r2SCAN+rVV10 run on BaSnF6 (R-3m) finished: bulk modulus = 62 GPa
DFT (r2SCAN) run on Ca2MoO4 (Pbca) finished: bulk modulus = 144 GPa
DFT (r2SCAN) run on Zr3Ti2Si3 (P6_3/mcm) finished: bulk modulus = 139 GPa
r2SCAN+U run on Ni5(SeO3)4Br2 (P-1) finished: bulk modulus = 58 GPa